compound & symmetry & system & functional & remark & result \\
\hline
E-phase TiNiSi & - & neutral titanium-site vacancy, 24-atom cell, from the pure elements & MACE-MPA-0 (machine-learned potential) & - & formation energy 3.26 eV \\
Sr$_2$Rh & Fm$\bar{3}$m, #225 & (311) slab, 10.9 Å film & optB88-vdW & doubtful: the cells may differ in a second way, such as a distortion that only some of them made, so their differences needn't come from the stated change & work function 1.19 eV \\
ordered In$_{0.5}$Ga$_{0.5}$S$_{0.5}$Te$_{0.5}$ & R3m, #160 & - & HSE06+D3 & - & volume 29.0 Å³ per atom \\
Sr$_2$CuNi$_3$Sb$_4$ & C222, #21 & platinum substitutional on nickel (5-fold site), 1 in 9 & optB86b-vdW & doubtful: it includes the strain energy of another functional's geometry & substitution energy -0.47 eV \\